DFT results

Within r²SCAN+rVV10, Li4CuGa2SbS8 (Pmn21, no. 31) is found to have a bulk modulus of 47 GPa.